Simulation summary

SiMe3Cl adsorbed on GaAs(100)-(2×2), ending in As-S pairs, coverage 0.78 per nm², intact by rev-vdW-DF2//r2SCAN+rVV10 (remark: not checked against measurements) => adsorption energy, defined as E(adsorbate/surface) − E(surface) − E(free adsorbate) -0.54 eV
SiCl4 adsorbed on Si-terminated tetragonal MoSi2(112) precovered with 3.6 (Cp) per nm², 1.65 nm² cell by optB88-vdW//rev-vdW-DF2 (remark: the same calculation in rev-vdW-DF2 missed its lab check on clean surfaces; the search may have missed a lower arrangement of the layer) => energy of adsorption (negative = exothermic) -0.52 eV
adsorbed NO on Ru(0001) with preadsorbed CH2CHCH2 at 2.9 per nm², periodic surface cell of 1.02 square nanometres by RPBE//rev-vdW-DF2 (remark: the same calculation in rev-vdW-DF2 missed its lab check on clean surfaces) => energy of adsorption (negative = exothermic) -2.15 eV, shift in adsorption energy vs. the clean surface (positive if weaker) 0.03 eV
BCl3 adsorbed on hydroxylated monoclinic ZrO2(-111), with 2.3 terminal OH, 2.3 bridging OH and 2.3 H2O per nm², associative (non-dissociative) adsorption at 0.75 nm⁻² by HSE06-D3//r2SCAN+rVV10 (remark: not checked against measurements; a bond of the surface opens) => adsorption energy, defined as E(adsorbate/surface) − E(surface) − E(free adsorbate) -2.28 eV
MoBr4 adsorbed on Mo(110) precovered with 10.7 CO per nm², 1.12 nm² cell by rev-vdW-DF2 (remark: this method missed its lab check on clean surfaces; it may split as it lands; a ligand has nearly left the adsorbed molecule) => energy of adsorption (negative = exothermic) -1.87 eV
NH3 on F/Ir(211) at an F precoverage of 14.6 atoms/nm², periodic surface cell of 1.09 square nanometres by optB88-vdW//rev-vdW-DF2 (remark: the same calculation in rev-vdW-DF2 missed its lab check on clean surfaces; the layer has a lower arrangement that the search missed) => energy of adsorption (negative = exothermic) -2.77 eV
dicobalt hexacarbonyl tert-butylacetylene adsorbed on chlorinated rutile TiO2(110), with 2.6 terminal Cl and 2.6 bridging Cl per nm², associative (non-dissociative) adsorption at 0.44 nm⁻² by rev-vdW-DF2//r2SCAN+rVV10 (remark: not checked against measurements; depends on the slab's thickness) => adsorption energy, defined as E(adsorbate/surface) − E(surface) − E(free adsorbate) -1.05 eV
atomic Cl adsorbed on Co/Si-terminated CoSi(100) precovered with 1.9 (Cp) per nm², periodic surface cell of 1.56 square nanometres by rev-vdW-DF2 (remark: this method missed its lab check on clean surfaces) => energy of adsorption (negative = exothermic) -3.52 eV
C2H2* on Al-terminated NiAl(100) by RPBE//rev-vdW-DF2 (remark: the same calculation in rev-vdW-DF2 missed its lab check) => energy of adsorption (negative = exothermic) -2.53 eV, E_f (vs. CH4(g), H2(g)) 2.00 eV
InMe3 adsorbed on AlN(10-10), with one OH on each top Al and one H on each top N, coverage 1.08 per nm², intact by RPBE-D3//r2SCAN+rVV10 (remark: not checked against measurements; the surface is metastable, as it has a lower form) => adsorption energy, defined as E(adsorbate/surface) − E(surface) − E(free adsorbate) -0.72 eV
EtOH adsorbed on fluorinated rutile GeO2(110), with 5.6 terminal F and 5.6 bridging F per nm², associative (non-dissociative) adsorption at 0.93 nm⁻² by RPBE-D3//r2SCAN+rVV10 (remark: not checked against measurements; the gap nearly closes, so it's sensitive to the cell and method; depends on the slab's thickness) => adsorption energy, defined as E(adsorbate/surface) − E(surface) − E(free adsorbate) -0.42 eV
ZnEt2 adsorbed on Ge(111), with one Cl on each top Ge atom, associative (non-dissociative) adsorption at 0.80 nm⁻² by r2SCAN+rVV10 (remark: not checked against measurements; at best metastable, as a reacted form is lower in r2SCAN+rVV10) => adsorption energy, defined as E(adsorbate/surface) − E(surface) − E(free adsorbate) -0.40 eV
SiI2 adsorbed on Ru/Si-terminated CsCl-type RuSi(110) precovered with 10.3 Si per nm², 0.97 nm² cell by RPBE//rev-vdW-DF2 (remark: the same calculation in rev-vdW-DF2 missed its lab check on clean surfaces) => energy of adsorption (negative = exothermic) -1.84 eV
SiH4 on EtCp-precovered (1.9 nm⁻²) Ni/Si-terminated NiSi(111), periodic surface cell of 1.54 square nanometres by r2SCAN+rVV10//rev-vdW-DF2 (remark: the same calculation in rev-vdW-DF2 missed its lab check on clean surfaces; an adsorbed state may be short-lived) => energy of adsorption (negative = exothermic) -0.28 eV
Si2Cl6 adsorbed on Si-terminated TaSi2(10-12) precovered with 7.9 Cl per nm², 1.53 nm² cell by optB88-vdW//rev-vdW-DF2 (remark: the same calculation in rev-vdW-DF2 missed its lab check on clean surfaces; the surface itself rearranges; the layer rearranges into a lower form than its reference; an adsorbed state may be short-lived; may include a further rebuilding of the surface) => energy of adsorption (negative = exothermic) -0.58 eV, shift in adsorption energy vs. the clean surface (positive if weaker) 0.09 eV
TaCl5 adsorbed on the clean Pd(111) surface, associative (non-dissociative) adsorption at 0.95 nm⁻² by rev-vdW-DF2 (remark: the same calculation in r2SCAN+rVV10 missed its lab check) => adsorption energy, defined as E(adsorbate/surface) − E(surface) − E(free adsorbate) -2.35 eV
NH3 adsorbate on Rh(211) precovered with acetylacetonate (acac) at an areal density of 1.7 nm⁻², 1.78 nm² cell, acac: acetylacetonate by RPBE//rev-vdW-DF2 (remark: the same calculation in rev-vdW-DF2 missed its lab check on clean surfaces) => energy of adsorption (negative = exothermic) -0.80 eV
octafluorocyclobutane adsorbed on bare β-Si3N4(0001), coverage 0.67 per nm², intact by RPBE-D3//r2SCAN+rVV10 (remark: not checked against measurements; the surface is metastable, as it has a lower form; at best metastable, as a reacted form is lower in r2SCAN+rVV10) => adsorption energy, defined as E(adsorbate/surface) − E(surface) − E(free adsorbate) -0.24 eV
Ni(iPr-dad)2 adsorbed on Al-terminated Ni2Al3(10-11), iPr-dad: 1,4-diisopropyl-1,4-diazabutadiene by rev-vdW-DF2 (remark: this method missed its lab check) => energy of adsorption (negative = exothermic) -2.54 eV, formation energy w.r.t. Ni(s) + CH4(g) + NH3(g) + H2(g) 13.21 eV
TaF5 adsorbed on bare monoclinic HfO2(-111), coverage 0.76 per nm², intact by RPBE-D3//r2SCAN+rVV10 (remark: not checked against measurements; counts from the monomer, though the vapour can be largely dimers; at best metastable, as a reacted form is lower in r2SCAN+rVV10) => adsorption energy, defined as E(adsorbate/surface) − E(surface) − E(free adsorbate) -2.62 eV
SiH2Cl2 on the Si-terminated CoSi2(111) surface bearing 1.3 N,N′-diisopropylacetamidinate ligands per nm², 1.49 nm² cell, iPr-amd: N,N'-diisopropylacetamidinate by optB88-vdW//rev-vdW-DF2 (remark: the same calculation in rev-vdW-DF2 missed its lab check on clean surfaces) => energy of adsorption (negative = exothermic) -0.51 eV
AlCl3 adsorbed on the Rh-precovered (15.8 nm⁻²), Al/Rh-terminated (110) surface of RhAl, periodic surface cell of 1.01 square nanometres by RPBE//rev-vdW-DF2 (remark: the same calculation in rev-vdW-DF2 missed its lab check on clean surfaces; an adsorbed state may be short-lived) => energy of adsorption (negative = exothermic) -1.07 eV
Ru(EtCp)2 adsorbed on bare wurtzite ZnO(10-10), associative (non-dissociative) adsorption at 0.54 nm⁻² by rev-vdW-DF2//r2SCAN+rVV10 (remark: not checked against measurements) => adsorption energy, defined as E(adsorbate/surface) − E(surface) − E(free adsorbate) -1.15 eV
TaCl5 on the fully Si–Cl terminated Si(111) surface, associative (non-dissociative) adsorption at 0.87 nm⁻² by ωB97M-V//r2SCAN+rVV10 (remark: not checked against measurements) => adsorption energy, defined as E(adsorbate/surface) − E(surface) − E(free adsorbate) -0.41 eV
HI on aluminum-terminated D0₂₃-structured ZrAl3(110) by optB88-vdW//rev-vdW-DF2 (remark: the same calculation in rev-vdW-DF2 missed its lab check; some starts fell apart, so it may be short-lived) => energy of adsorption (negative = exothermic) -0.41 eV
acetylacetone (enol) adsorbed on fluorinated α-Al2O3(0001), with 5.1 terminal F and 5.1 bridging F per nm², coverage 0.73 per nm², intact by ωB97M-V//r2SCAN+rVV10 (remark: not checked against measurements; a bond of the surface opens) => adsorption energy, defined as E(adsorbate/surface) − E(surface) − E(free adsorbate) -1.87 eV
TiCpCl3 adsorbed on Al-terminated Al3Ti(110) precovered with 2.9 CH3CH(CH2)CH3 per nm², periodic surface cell of 1.4 square nanometres by RPBE//rev-vdW-DF2 (remark: the same calculation in rev-vdW-DF2 missed its lab check on clean surfaces; the program warned about an electronic state; the search may have missed a lower arrangement of the layer) => energy of adsorption (negative = exothermic) 0.76 eV, shift in adsorption energy vs. the clean surface (positive if weaker) 0.87 eV
RuF5* on Al/Ru-terminated RuAl(110) by RPBE//rev-vdW-DF2 (remark: the same calculation in rev-vdW-DF2 missed its lab check) => energy of adsorption (negative = exothermic) -3.82 eV, formation energy with Ru(s), HF(g) and H2(g) as reference states 0.34 eV
SiH2I2 adsorbed on the clean La2O3(0001) surface of the hexagonal phase, associative (non-dissociative) adsorption at 0.83 nm⁻² by r2SCAN+rVV10 (remark: not checked against measurements; at best metastable, as a reacted form is lower in r2SCAN+rVV10) => adsorption energy, defined as E(adsorbate/surface) − E(surface) − E(free adsorbate) -1.44 eV
atomic N on free-standing single-layer MoSe2, surface coverage 0.66 /nm² by HSE06-D3//r2SCAN+rVV10 (remark: not checked against measurements; at best metastable, as a reacted form is lower in r2SCAN+rVV10) => adsorption energy, defined as E(adsorbate/surface) − E(surface) − E(free adsorbate) -1.81 eV, adsorption energy using one-half the total energy of free N2 as the zero 3.09 eV
SiH3(NMe2) adsorbed on Pt(111), with a quarter layer of O in fcc hollows (2×2), associative (non-dissociative) adsorption at 0.94 nm⁻² by rev-vdW-DF2 (remark: not checked against measurements; at best metastable, as a reacted form is lower in r2SCAN+rVV10) => adsorption energy, defined as E(adsorbate/surface) − E(surface) − E(free adsorbate) -1.00 eV
SiF4/freestanding 1L-MoS2 with V_S in the top S plane at a concentration of 1 per 16 sites of that plane, associative (non-dissociative) adsorption at 0.72 nm⁻² by ωB97M-V//r2SCAN+rVV10 (remark: not checked against measurements) => adsorption energy, defined as E(adsorbate/surface) − E(surface) − E(free adsorbate) -0.28 eV